Simulation summary

According to rev-vdW-DF2, Ge2TeSeS5 (Cm, #8) has a formation energy referenced to the C2/m phases of Ge2TeSe6 and Ge2TeS6 of 10.79 meV per atom.
At the r2SCAN+rVV10 level, Ge2TeSe2S4 (C2/m, #12) shows a formation energy referenced to the C2/m phases of Ge2TeSe6 and Ge2TeS6 of 19.13 meV per atom.